the aqueous cleavage of the Ge-Si bond of GeH2(SiH3)-SiH3 (a cluster model of SiGe) by HF2⁻, 4 further explicit waters, etchant at 1 mol/L, direct path with no adduct
functional: ωB97M-V/SMD//B3LYP-D4
remark: this method missed its lab check; ωB97M-V's barriers for Ge and SiGe are far above those from measured etch rates
activation free energy at 25 °C (largest rise from the reactants or any earlier minimum): 155.4 kJ mol⁻¹
log10(k_Eyring/s⁻¹) per bond at 25 °C with 1 mol/L etchant: -14.4
log_10 of the per-bond second-order Eyring rate constant (M⁻¹ s⁻¹) at 25 °C in the dilute limit: -14.4

the aqueous cleavage of the Si-N bond of Si(OH)3-NHSi(OH)3 (a cluster model of silicon nitride) by two HF, 3 further explicit waters, etchant at 1 mol/L, its parts already together, associative path
functional: LC-ωPBE-D3(BJ)/SMD//B3LYP-D4
remark: this method missed its lab check; ωB97M-V's Si-N barriers are far below those from measured etch rates
activation free energy at 25 °C (largest rise from the reactants or any earlier minimum): 37.8 kJ mol⁻¹
log10 of the Eyring rate constant per bond (s⁻¹) at 25 °C and 1 M preassociated etchant: 6.2

cluster-model (Si10, H-capped, (100)-like) edge SiH(OH)-Si bond under oxidation by peracetic acid (PAA) with HF in aqueous solution, 3 extra explicit H2O, preassociated etchant at 1 mol/L, multistep oxidation
functional: LC-ωPBE-D3(BJ)/SMD//B3LYP-D4
remark: this method missed its lab check
activation free energy at 25 °C (largest rise from the reactants or any earlier minimum): 84.7 kJ mol⁻¹
log10 of the Eyring rate constant per bond (s⁻¹) at 25 °C and 1 M preassociated etchant: -2.0

breaking by F⁻ in the presence of NH₄⁺, in water, of the Si-Si bond of an edge SiH(OH)-Si on a ten-atom silicon cage capped with H (a (100)-face cluster model of silicon), 1 M pre-complexed etchant, +3 explicit H2O, associative route
functional: PBE0-D3(BJ)/SMD//B3LYP-D4
remark: this method missed its lab check; B3LYP-D4 and ωB97M-V disagree, so the saddle may be misplaced
activation free energy at 25 °C (largest rise from the reactants or any earlier minimum): 49.3 kJ mol⁻¹
log10 of the Eyring rate constant per bond (s⁻¹) at 25 °C and 1 M preassociated etchant: 4.2

SiH₃-OH + H2O (H₃PO₄-assisted) in water, Si-O bond cleavage, 3 additional explicit H₂O, etchant at 1 mol L⁻¹, associative reaction path
functional: PBE0-D3(BJ)/SMD//B3LYP-D4
remark: this method missed its lab check
activation free energy at 25 °C (largest rise from the reactants or any earlier minimum): 53.5 kJ mol⁻¹
log10(k_Eyring/s⁻¹) per bond at 25 °C with 1 mol/L etchant: 3.4

H₂O₂ cleavage of the Al-N bond in Al(NH₂)₂(NH₃)-NHAl(NH₂)₂(NH₃), a cluster model of AlN, in aqueous solution, with the O-O bond of H₂O₂ left intact, 3 added explicit waters, c(etchant) = 1 mol/L, via initial addition of the new group to the metal
functional: r2SCAN-D4/SMD//B3LYP-D4
remark: this method missed its lab check; the metal has fewer neighbors than in many solids, so may react far more easily than its film; the metal may hold too few waters; ωB97M-V's barriers on metals are below measured ones; forms with a further bridge, which can be much lower, were left out
Gibbs free energy of activation ΔG‡ at 25 °C for the greatest climb from the reactants or any previously reached minimum (whether or not on the path): 54.3 kJ mol⁻¹
log10(k_Eyring/s⁻¹) per bond at 25 °C with 1 mol/L etchant: 3.3

aq. ClO⁻ oxidation of GeH(SiH₃)(OH)-SiH₃ (Ge-Si bond, cluster model for SiGe), 1 M etchant plus 3 more explicit water molecules, one-step oxidation channel, not the lowest channel identified
functional: ωB97M-V/SMD//B3LYP-D4
remark: this method missed its lab check; only the oxidant's O transfer was searched, and its Cl transfer may be much faster; ωB97M-V's barriers for Ge and SiGe are far above those from measured etch rates
activation free energy at 25 °C (largest rise from the reactants or any earlier minimum): 51.7 kJ mol⁻¹

the aqueous cleavage of the Si-O bond of SiF3-OAl(OH)2(H2O) (a cluster model of a silicate of Al) by H3PO4, 3 further explicit waters, etchant at 1 mol/L, associative path
functional: ωB97M-V/C-PCM//B3LYP-D4
remark: this method missed its lab check; the metal has fewer neighbors than in many solids, so may react far more easily than its film; the metal may hold too few waters; forms with a further bridge, which can be much lower, were left out
activation free energy at 25 °C (largest rise from the reactants or any earlier minimum): 47.3 kJ mol⁻¹
log10(k_Eyring/s⁻¹) per bond at 25 °C with 1 mol/L etchant: 4.5

the aqueous cleavage of the Si-H bond of SiH2(NH2)-H (a cluster model of hydrogen-rich nitride or polysilazane) by HF, 3 further explicit waters, etchant at 1 mol/L, an alternative to the lowest path found, associative path
functional: LC-ωPBE-D3(BJ)/SMD//B3LYP-D4
remark: this method missed its lab check
activation free energy at 25 °C (largest rise from the reactants or any earlier minimum): 108.3 kJ mol⁻¹

SiGe etching by aqueous HF₂⁻ plus NH₄⁺ (cluster GeH(SiH₃)(OH)-SiH₃, Ge-Si bond broken), with 3 extra waters treated explicitly, 1 mol L⁻¹ preassembled etchant, direct pathway involving no adduct
functional: LC-ωPBE-D3(BJ)/SMD//B3LYP-D4
remark: this method missed its lab check; ωB97M-V's barriers for Ge and SiGe are far above those from measured etch rates
activation free energy at 25 °C (largest rise from the reactants or any earlier minimum): 151.0 kJ mol⁻¹
log10 of the Eyring rate constant per bond (s⁻¹) at 25 °C and 1 M preassociated etchant: -13.7

H₃PO₄ attack on a WO₂(OH)-OWO₂OH cluster representing WO₃ with W–O bond rupture in aqueous medium, 4 added explicit waters, c(etchant) = 1 mol/L, via initial addition of the new group to the metal
functional: ωB97M-V/SMD//B3LYP-D4
remark: this method missed its lab check; B3LYP-D4 and ωB97M-V disagree, so the saddle may be misplaced; the metal has fewer neighbors than in many solids, so may react far more easily than its film; the metal may hold too few waters; ωB97M-V's barriers on metals are below measured ones; forms with a further bridge, which can be much lower, were left out
activation free energy at 25 °C (largest rise from the reactants or any earlier minimum): 51.8 kJ mol⁻¹
log10(k_Eyring/s⁻¹) per bond at 25 °C with 1 mol/L etchant: 3.7

silicon oxidation by aqueous H₂O₂ in the cluster approximation (Si-Si bond of SiH(SiH₃)₂-SiH₃), 1 further explicit water, etchant at 1 mol/L, an alternative to the lowest path found, one-step oxidation
functional: LC-ωPBE-D3(BJ)/SMD//B3LYP-D4
remark: this method missed its lab check
activation free energy at 25 °C (largest rise from the reactants or any earlier minimum): 164.4 kJ mol⁻¹

aqueous acid attack by H₃O⁺ on cluster-modeled SiO₂ (Si(OSiH₃)₂(OH)-OH) with hydrolytic Si-O bond rupture, 3 additional explicit H₂O, etchant at 1 mol L⁻¹, associative reaction path
functional: r2SCAN-D4/SMD//B3LYP-D4
remark: this method missed its lab check; probably too high, as the hydronium must stay beside the bond
activation free energy at 25 °C (largest rise from the reactants or any earlier minimum): 73.1 kJ mol⁻¹
log10(k_Eyring/s⁻¹) per bond at 25 °C with 1 mol/L etchant: 0.0

the aqueous cleavage of the Si-P bond of SiH2(OH)-PH2 (a cluster model of phosphorus-doped silicon) by F⁻ with NH4⁺, 3 further explicit waters, etchant at 1 mol/L, its parts already together, an alternative to the lowest path found, associative path
functional: ωB97M-V/C-PCM//B3LYP-D4
remark: this method missed its lab check
activation free energy at 25 °C (largest rise from the reactants or any earlier minimum): 42.8 kJ mol⁻¹

the aqueous cleavage of the Si-O bond of Si(OSiH3)(OH)2-OSiH3 (a cluster model of SiO2) by OH⁻, no further explicit waters, etchant at 1 mol/L, associative path
functional: ωB97M-V/C-PCM//B3LYP-D4
remark: this method missed its lab check; with so few waters the barrier may be far off
activation free energy at 25 °C (largest rise from the reactants or any earlier minimum): 49.8 kJ mol⁻¹
log10(k_Eyring/s⁻¹) per bond at 25 °C with 1 mol/L etchant: 4.1

the aqueous cleavage of the Ti-O bond of TiF3-OSi(OH)3 (a cluster model of a silicate of Ti) by acid hydrolysis with H3O⁺, 3 further explicit waters, etchant at 1 mol/L, hydrolysis
functional: LC-ωPBE-D3(BJ)/SMD//B3LYP-D4
remark: this method missed its lab check; the metal has fewer neighbors than in many solids, so may react far more easily than its film; the metal may hold too few waters; ωB97M-V's barriers on metals are below measured ones; forms with a further bridge, which can be much lower, were left out
activation free energy at 25 °C (largest rise from the reactants or any earlier minimum): 50.1 kJ mol⁻¹
log10(k_Eyring/s⁻¹) per bond at 25 °C with 1 mol/L etchant: 4.0